First-principles data

Within PBEsol, Si: silicon with 2 Cu and 1 Si added, structure 9d7587 is found to have an energy change from the start of 0.75 eV.